First-principles data

Within r²SCAN, KV2S2O (P4/mmm, #123) (+0.8% biaxial strain in the (001) plane) is found to have a volume per atom of 18.3 Å^3/atom.
Within r²SCAN, Na3Ag3As2 (R-3m, #166) is found to have a volume per atom of 23.1 Å^3/atom.